DFT results

[RPA@r2SCAN] KLi₃O₂ in Pn3̄m (remark: doubtful: the cell and its end members may not have kept one structure): ΔH_mix relative to Li₂O (Fm3̄m) and K₂O (Fm3̄m) = 476.0 meV/atom